Computed values

Hf(NEtMe)4 adsorbed on hydroxylated bixbyite Y2O3(111), with 3.1 bridging OH per nm², non-dissociative adsorption, θ = 0.52 nm⁻² by r²SCAN+rVV10 (remark: at best metastable, as a reacted form is lower in r2SCAN+rVV10; a bond of the surface opens) => sum of the net atomic Bader charges over the adsorbate -0.15 e, vacuum energy level shift on adsorption 0.23 eV
GaAs (F-43m) with Mg replacing 3.12% of the Ga atoms (6.9×10²⁰ cm⁻³), periodic neutral impurities, r2SCAN lattice of the undoped host by DFT (r2SCAN) (remark: the same calculation in HSE06 missed its lab check) => relative spin-orbit correction to the hole conductivity mass (host bands held rigid, equal hole density) 23 %
bond-breaking step that turns adsorbed CH$_3$C(CH$_3$)N into adsorbed CH$_3$C(CH$_2$)N plus hydrogen adatom on Co/Si-terminated CoSi(100) by rev-vdW-DF2 => d$_{TS}$(C-H), breaking bond 2.08 angstrom, magnitude of the imaginary vibrational wavenumber at the saddle point, slab kept rigid 123 cm⁻¹, net Bader charge on the adsorbate in the activated complex -1.09 e, ΔZPE‡ (forward) -0.16 eV
InGaZnO$_4$ (amorphous, low density, 5.53 g/cm³), Ga atom (bonded to 4 O; 3.65 Å from the defect) at an O vacancy holding one H (charge -1; as H on metal; the missing O was bonded to 1 In and 2 Ga; nearest metals Ga at 1.6 Å, In at 2.1 Å, Ga at 2.5 Å, Zn at 3.4 Å and In at 3.5 Å) by DFT (r2SCAN) (remark: not checked against measurements; a learned potential made the glass; metals trap two of the electrons, and in HSE06 such forms are almost never as stable as charge +1; includes a lasting rearrangement of the glass; without the cell's charged background, about 0.2 eV higher per unit of positive charge; with the core hole its sign may differ) => Ga 1s XPS binding energy shift (initial-state approximation) referenced to the mean of all Ga sites in the defect-free film -0.35 eV, initial-state Ga 1s core-level binding energy shift relative to the same atom in the defect-free structure -0.10 eV
triclinic Ge$_4$Se$_3$S [P-1], B$_{\mathrm{S}}$, ordered alloy, chemical potentials referenced to the elemental phases by rev-vdW-DF2 with HSE06 band edges (remark: not checked against measurements) => defect formation energy E^f for a mid-gap Fermi level 3.36 eV, stable charge state q at midgap E$_F$ -1 e
gaseous Pt(CO)⁺, doublet, cation of: carbonylplatinum by ωB97X-D3(BJ) => internuclear separation R(Pt–C) 1.875 angstrom
clean (0001) surface of ruthenium, reaction Hf(NO3)4 → HfN4O12* (with its ring open) at a full inhibitor layer of butanethiol (bound by BuSH → C4H9S* + ½ H2; 5.7 per nm²), supercell area 1.57 nm², p$_{gas}$ = 10 Pa by transition-state theory on r²SCAN+rVV10 (remark: not checked against measurements; an unconfirmed saddle; the adsorbed precursor is ionized, so this holds only at about one per cell; the inhibitors move aside, over an unknown barrier; with estimated vibrations) => Arrhenius E$_a$ of the reaction from the adsorbed state at 250 °C 2.31 eV, log10 of the prefactor of the reaction from the adsorbed state in s⁻¹ at 250 °C 12.0, log10 k$_{fwd}$ (k$_{fwd}$ in s⁻¹, adsorbed reactant) at 250 °C -10.3
MeNH2 adsorbed on α-cristobalite SiO2(101) with 2.4 OSiMe3 and 2.4 OH per nm², non-dissociative adsorption, θ = 0.61 nm⁻² by HSE06-D3//r²SCAN+rVV10 (remark: not checked against measurements; distant slab atoms move, so it may depend on the cell's size; one of several forms of this termination) => energy of adsorption, negative when adsorption is favorable -0.82 eV
bare Rh(111), Ge atom (in GeH; bonded to H, and to 3 Rh of the surface) of reacted GeH4 (split into GeH (on Rh) and 3 × H (on Rh)), coverage 1.01 per nm² by RPBE ΔSCF on r²SCAN+rVV10 geometries (remark: not checked against measurements; a 3p hole stands in for the 3d one; other products may be lower) => ΔE$_B$(Ge 3d5/2) relative to Ge bound to 4 H in GeH$_4$(g), with the adsorbate-free work function φ added to the Fermi-referenced E$_B$ -2.86 eV
zinc-blende InP, H$_{\mathrm{i}}$, net magnetization 1 μB (q = 0), 0 μB (q = -1), metastable geometry for q = 0 by hybrid DFT (HSE06) (remark: one charge is never the lowest (negative U); from an extrapolated curve; such barriers missed their lab check, and real ones can be far lower) => hole capture barrier E$_b$ (classical, CCD, initial charge state q = -1) 0.01 eV
gas-phase reaction BHMe2 → BMe2 + H by ωB97M-V//PBE0-D3(BJ) (remark: not checked against measurements) => bond dissociation enthalpy at 298 K 437.7 kJ mol⁻¹, G(products) − G(reactants) at 298 K and 1 bar 403 kJ mol⁻¹, G(products) − G(reactants) at 500 K and 1 bar 378 kJ mol⁻¹, G(products) − G(reactants) at 700 K and 1 bar 352 kJ mol⁻¹
Ti(NH3)I2* fragmentation step giving TiI2* + NH3* on a TiN(100) slab with an N/Ti mixed termination by harmonic transition-state theory on RPBE//rev-vdW-DF2 => log₁₀ of the forward rate constant k$_f$ (s⁻¹) at 200 °C 9.3, log₁₀ of the forward rate constant k$_f$ (s⁻¹) at 300 °C 9.8, log₁₀ of the forward rate constant k$_f$ (s⁻¹) at 400 °C 10.2, log10 of the backward rate constant in site⁻¹ s⁻¹ at 300 °C and unit coverages 11.3
clean (010)-oriented NiSi surface (Pnma convention, b shorter than a and c), C atom (bonded to H, C and S, and to Si of the surface) of intact adsorbed thiophene, adsorption density 0.89 nm⁻² by r²SCAN ΔSCF on r²SCAN+rVV10 geometries (remark: its lab check passed, but had no case like this; the thin slab distorts; the surface is metastable, as it has a lower form) => C 1s core-electron binding energy (CEBE) from E$_F$ on a scale anchored to one measured line 284.85 eV
amorphous 3:1:1 indium-gallium-zinc oxide, In atom (neighbours O at 2.05, 2.11, 2.21 and 2.27 Å; nearest metal Zn at 2.79 Å; 2.06 Å from the defect) with the most spin in its sphere at an O vacancy (charge +1; the missing O was bonded to 2 In and 2 Zn; nearest metals Zn at 1.7 Å, In at 2.1 Å, Zn at 2.3 Å, In at 2.4 Å and In at 3.8 Å) by HSE06 on r²SCAN geometries (remark: not checked against measurements; a learned potential made the glass; it may ionize in a larger cell; this method's Ga and In couplings were 30 to 70% too small in two measured radicals; the isotropic part lacks core polarization; this form is never the stable one in HSE06) => isotropic part of the ¹¹⁵In hyperfine tensor 2724 MHz, weakest principal hyperfine coupling to the indium-115 nucleus 2655 MHz, intermediate-magnitude principal value of the ¹¹⁵In hyperfine tensor 2659 MHz, A$_{max}$(¹¹⁵In) (hyperfine principal value of largest magnitude) 2857 MHz
amorphous Al$_2$O$_3$ with 7.2×10¹⁴ OH/cm², reaction [C2H3O2]* + MoO2Cl2 → Cl* + [C2H3O2]MoO2Cl* at a full inhibitor layer of acetic acid (bound by AcOH + OH* → C2H3O2* + H2O; 5.4 per nm²), less one molecule per cell,, supercell area 1.11 nm², p$_{gas}$ = 10 Pa by transition-state theory on rev-vdW-DF2//r²SCAN+rVV10 (remark: not checked against measurements; one patch of a glass that a learned potential made; the reference layer relaxed to a lower form; the slab has a lower form; with estimated vibrations) => log10 k$_{fwd}$ (k$_{fwd}$ in s⁻¹, adsorbed reactant) at 400 °C 2.6
monoclinic HfO$_2$ [P2$_1$/c], C$_{\mathrm{O}}$–F$_{\mathrm{O}}$, C1-symmetric defect at the 3-fold O site, q = +2 by DFT (r2SCAN) => C-O bond distance at the defect site 1.464 angstrom, ⟨d(F–Hf)⟩ over 3 Hf neighbors of the defect F 2.206 angstrom, total spin moment m$_{spin}$ 1 Bohr magnetons